First-principles data

tetragonal Ru2Ge3, (100) facet, terminated by a half-occupied layer of Ge, with Ge and 2 Ru beneath | r2SCAN | average surface energy 2.07 J m-2 | mean surface stress (fxx + fyy)/2 (tension positive) 2.0 N/m
orthorhombic SnHgAg2Se2S2 in Fmm2, #42, (001) facet, terminated by a half-occupied layer of Ag, with 2 S beneath and, on the other side, terminated by a half-occupied layer of Ag, with 2 Se beneath | r2SCAN+rVV10 | average surface energy 0.36 J m-2 | mean surface stress (fxx + fyy)/2 (tension positive) 0.1 N/m
orthorhombic intermetallic ThFe2Al10 in Cmcm, #63, (110) facet, terminated by a half-occupied layer of Al, with Al beneath and, on the other side, terminated by a half-occupied layer of Al, with 3 Al beneath | r2SCAN | average surface energy 1.55 J m-2 | mean surface stress (fxx + fyy)/2 (tension positive) 1.3 N/m
ZrCo3B2 in P6/mmm, (10-11) surface, ending in Co over B and, on the other side, ending in B over ZrCo2 | r2SCAN | average surface energy 2.98 J m-2 | mean surface stress (fxx + fyy)/2 (tension positive) 1.6 N/m
tetragonal CdBeGe2P4 in I-4, #82, (101) facet, terminated by a half-occupied layer of Cd, with P beneath | r2SCAN | average surface energy 0.99 J m-2 | mean surface stress (fxx + fyy)/2 (tension positive) 0.8 N/m
orthorhombic intermetallic NiRu3Al4 in Pmmm, #47, (010) facet, NiRuAl2-terminated, with Ru2Al2 beneath and, on the other side, Ru2Al2-terminated, with NiRuAl2 beneath | r2SCAN | average surface energy 2.48 J m-2 | mean surface stress (fxx + fyy)/2 (tension positive) 3.1 N/m
NiPtSi2 in P21/m, (100) surface, ending in half a plane of Si over Si and 2 Ni and, on the other side, ending in half a plane of Si over 2 Pt | r2SCAN | average surface energy 2.08 J m-2 | mean surface stress (fxx + fyy)/2 (tension positive) 2.6 N/m
tetragonal barium cobalt rhodium germanide BaCoRhGe2 in I-4m2, #119, (101) facet, Ge-terminated, with Rh beneath and, on the other side, Ge-terminated, with Co beneath | r2SCAN | average surface energy 1.14 J m-2 | mean surface stress (fxx + fyy)/2 (tension positive) 0.3 N/m
tetragonal intermetallic Ho2Pd2In in P4/mbm, #127, (100) facet, In-terminated, with Pd beneath and, on the other side, Pd-terminated, with Ho beneath | r2SCAN | average surface energy 1.35 J m-2 | mean surface stress (fxx + fyy)/2 (tension positive) 0.7 N/m
orthorhombic scandium tungsten oxide Sc3WO7 in C2221, #20, (001) facet, terminated by a half-occupied layer of Sc2O3, with 2 O beneath | r2SCAN+U | average surface energy 1.00 J m-2 | height of occupied surface states above the valence-band maximum (VBM) 0.25 eV | mean surface stress (fxx + fyy)/2 (tension positive) 1.0 N/m
Mg8Ga in I4/mmm, (110) surface, ending in Mg2Ga over 3 Mg and, on the other side, ending in 3 Mg over 3 Mg | r2SCAN | average surface energy 0.77 J m-2 | mean surface stress (fxx + fyy)/2 (tension positive) 0.9 N/m
LaFe4Al8 in I4/mmm, (110) surface, ending in 2 Al over 2 Al and 2 Fe and, on the other side, ending in LaFe2 over 2 Al | r2SCAN | average surface energy 1.78 J m-2 | mean surface stress (fxx + fyy)/2 (tension positive) 1.2 N/m
cubic intermetallic SrMg in Pm-3m, #221, (111) facet, Mg-terminated, with Sr beneath and, on the other side, Sr-terminated, with Mg beneath | r2SCAN | average surface energy 0.59 J m-2 | mean surface stress (fxx + fyy)/2 (tension positive) 0.2 N/m
rhombohedral sodium manganese chloride Na2Mn3Cl8 in R-3m, #166, (10-11) facet, terminated by a half-occupied layer of Cl, with Mn beneath and, on the other side, terminated by a half-occupied layer of Cl, with Na beneath | r2SCAN+U | average surface energy 0.30 J m-2 | height of occupied surface states above the valence-band maximum (VBM) 0.33 eV | mean surface stress (fxx + fyy)/2 (tension positive) 0.2 N/m
orthorhombic BeSiAsP in I212121, #24, (011) facet, terminated by a half-occupied layer of As, with Be beneath | r2SCAN | average surface energy 1.25 J m-2 | empty surface state depth below EC 0.36 eV | mean surface stress (fxx + fyy)/2 (tension positive) 3.0 N/m
hexagonal intermetallic Er6MnBi2 in P-62m, #189, (11-20) facet, Er-terminated, with 2 Er beneath and, on the other side, terminated by 2 Er, with MnBi2 beneath | r2SCAN+rVV10 | average surface energy 1.13 J m-2 | mean surface stress (fxx + fyy)/2 (tension positive) 0.9 N/m
tetragonal intermetallic VZn3 in P4/mmm, #123, (100) facet, terminated by 2 Zn, with VZn beneath and, on the other side, VZn-terminated, with 2 Zn beneath | r2SCAN | average surface energy 1.68 J m-2 | mean surface stress (fxx + fyy)/2 (tension positive) 0.0 N/m
usovite (Al2MgCaBa2F14), (001) facet, F-terminated, with Mg beneath and, on the other side, F-terminated, with F and BaAlF beneath | r2SCAN | average surface energy 0.79 J m-2 | height of occupied surface states above the valence-band maximum (VBM) 0.51 eV | empty surface state depth below EC 0.63 eV | mean surface stress (fxx + fyy)/2 (tension positive) 0.2 N/m
orthorhombic scandium germanide Sc3Ge7 in Cmmm, #65, (010) facet, Sc-terminated, with Ge beneath and, on the other side, terminated by 2 Ge, with ScGe beneath | r2SCAN | average surface energy 0.85 J m-2 | mean surface stress (fxx + fyy)/2 (tension positive) 0.3 N/m
CrAs in P63/mmc, (10-11) surface, ending in Cr over As and, on the other side, ending in As over Cr | r2SCAN | average surface energy 1.46 J m-2 | mean surface stress (fxx + fyy)/2 (tension positive) 0.4 N/m
Nd4Ni3O8 in I4/mmm, (101) surface, ending in NiO over NiO and O and, on the other side, ending in NiO over O | r2SCAN+U | average surface energy 1.26 J m-2 | height of occupied surface states above the valence-band maximum (VBM) 0.49 eV | mean surface stress (fxx + fyy)/2 (tension positive) 2.7 N/m
Zr3Al3C5 in P63/mmc, (10-11) surface, ending in C over Zr and, on the other side, ending in ZrAlC over AlC | r2SCAN | average surface energy 3.18 J m-2 | mean surface stress (fxx + fyy)/2 (tension positive) -1.1 N/m
cubic intermetallic Mn2VAl in Fm-3m, #225, (111) facet, terminated by a half-occupied layer of Mn, with Al beneath and, on the other side, terminated by a half-occupied layer of Mn, with V beneath | r2SCAN | average surface energy 2.24 J m-2 | mean surface stress (fxx + fyy)/2 (tension positive) 0.7 N/m
Ag2ZnSnTe2S2 in Fmm2, (111) surface, ending in Te over Sn and, on the other side, ending in Ag over S and Zn | r2SCAN+rVV10 | average surface energy 0.45 J m-2 | mean surface stress (fxx + fyy)/2 (tension positive) 0.1 N/m